Simulation summary

## Ba<sub>2</sub>LaCu<sub>2</sub>CoO<sub>7</sub> (space group Pmmm, no. 47)
r2SCAN+U results
mean Bader charge on barium atoms: 1.57 e
mean Bader charge on lanthanum atoms: 2.12 e
mean Bader charge on copper atoms: 1.10 e
mean Bader charge on cobalt atoms: 1.32 e
mean Bader charge on oxygen atoms: -1.25 e